Computed values

pristine am-InGaZnO$_{4}$ surface, surface Zn atom (bonded to 3 O, and to F of the adsorbate; 1.6 Å below the adsorbate-free surface's top heavy atom) beside intact adsorbed BF3, coverage 0.86 × 10¹⁴ cm⁻²
functional: PBEsol ΔSCF on r2SCAN+rVV10 geometries
remark: its lab check passed, but had no case like this; one small patch, and a learned potential made the glass
binding energy offset of the zinc 2p3/2 photoemission peak from the substrate's own peak: 0.50 eV